First-principles data

formula; case; method; remark; ¹¹B quadrupolar coupling constant CQ [MHz]; Voronoi spin population of the atom [electrons]
c-BN; Si_B, charge 0, spin 1/2, about C3v symmetry, nucleus: B with 4 N at 1.54 to 1.58 Å, 2.62 Å from the atom with the most spin, mean of 3 alike; r²SCAN on HSE06 geometries; "this charge is never the stable one; the cell is far too small for this state"; 0.49; 0.011